First-principles data

MoSeTe, 2D sheet, both in-plane lattice constants changed by +0.5% by PBE → mean distance to the nearest neighbour 2.614 Å, height between the outermost atoms 3.466 Å, shortest distance from Te to its first shell of neighbours 2.721 Å, longest distance from Te to its first shell of neighbours 2.721 Å
Cu3CoNi2P3 (Amm2), (010) in-plane biaxial strain of -1% by MS2 → density of states at the Fermi level 0.512 states/eV per atom
ordered InP0.5As0.5 (P3m1), ordered P3m1 structure with 50% unlike-atom pairs by PBEsol → energy relative to the P3m1 order with 25% unlike pairs 0.167 meV/atom
MgCdZnO3 (P3m1), under uniaxial strain of -1.5% in the [1-100] direction by PBE → calculated band gap 1.0 eV
Al2NP (R3m), (0001) in-plane biaxial strain of +2% by PET-OMat-S+D3(BJ) (machine-learned potential) → volume 15 Å³ per atom
ordered Sn0.5Ge0.5O2 (Cmmm), under uniaxial strain of +0.5% in the [100] direction by rigid-ion Morse (force field) → volume 11 Å³ per atom
CuAlI4, 2D sheet, both in-plane lattice constants changed by +1% by HSE03 → electron affinity 4.2 eV
CdScInO4 (R3m), under uniaxial strain of +3% in the [0001] direction by PBE0 → calculated band gap 3.1 eV